First-principles data

WFeB (space group Pnma), (013) surface | r²SCAN | surface energy per unit area: 3.40 J/m2
NiMgSb$_{2}$ (01-12) (space group P-3m1, trigonal), NM calculation | r²SCAN | surface energy per unit area: 0.56 J/m2
NbTiYO$_{6}$ (0 3 1) (space group P2$_{1}$/c, monoclinic) | r²SCAN | surface energy per unit area: 1.23 J/m2
Nd5Ir2 (space group C2/c), (111) surface | r²SCAN | surface energy per unit area: 0.92 J/m2
Pd$_{4}$SiAs (0 0 1) (space group Pnma, orthorhombic) | r²SCAN | surface energy per unit area: 1.04 J/m2
zinc blende boron phosphide (1 1 1) (space group F-43m, cubic) | r²SCAN (remark: may be polar) | surface energy per unit area: 2.73 J/m2
Ba8Sr7Bi8In8ZrO48 (space group P1), (10-1) surface | r²SCAN (remark: may be polar) | surface energy per unit area: 0.97 J/m2
layered MoLiO$_{2}$ (0001) (space group R-3m, rhombohedral) | r²SCAN | surface energy per unit area: 0.10 J/m2
GaPd$_{2}$LaSi (1 1 1) (space group P4/nmm, tetragonal) | r²SCAN | surface energy per unit area: 1.24 J/m2
Zn2SnS4 (space group I-4), (112) surface | r²SCAN | surface energy per unit area: 0.56 J/m2
Zn2InPN4 (space group Pmn21), (110) surface | r2SCAN+rVV10 | surface energy per unit area: 1.67 J/m2
Nb$_{3}$ZrN$_{4}$ (40-41) (space group P-6m2, hexagonal) | r²SCAN | surface energy per unit area: 2.52 J/m2
SrCu2O4 (space group I41/a), (103) surface | r²SCAN (remark: may be polar) | surface energy per unit area: 1.25 J/m2
stronalsite (Al$_{4}$SrNa$_{2}$Si$_{4}$O$_{16}$), (1 1 0) face | r²SCAN | surface energy per unit area: 1.30 J/m2
Nb$_{7}$Ti (0 0 1) (space group I4/mmm, tetragonal) | DFT-LDA | surface energy per unit area: 2.50 J/m2
BaTlNaO$_{3}$ (1 3 1) (space group Cc, monoclinic) | r²SCAN | surface energy per unit area: 0.62 J/m2
Sc5AsSe4 (space group R-3m), (10-17) surface | r²SCAN | surface energy per unit area: 0.70 J/m2
Al$_{27}$Cu$_{9}$As$_{18}$Se$_{17}$S (1 0 0) (space group Pmm2, orthorhombic) | r²SCAN (remark: may be polar) | surface energy per unit area: 0.73 J/m2
InAsO4 (space group Cmcm), (130) surface | r²SCAN | surface energy per unit area: 0.89 J/m2
NbTaHf (0 0 1) (space group P4/nmm, tetragonal) | r²SCAN | surface energy per unit area: 1.45 J/m2
Cu$_{2}$Sr$_{4}$O$_{7}$ (0 0 1) (space group C2/m, monoclinic) | r²SCAN | surface energy per unit area: 0.72 J/m2
hexagonal antiperovskite Ba3SbN (space group P63/mmc), (10-10) surface | r2SCAN+rVV10 | surface energy per unit area: 0.56 J/m2
RhW$_{15}$B$_{16}$ (0 1 0) (space group C2, monoclinic) | r²SCAN | surface energy per unit area: 2.64 J/m2
TiZn8Si7Sb16 (space group I-4), (114) surface | r²SCAN | surface energy per unit area: 0.65 J/m2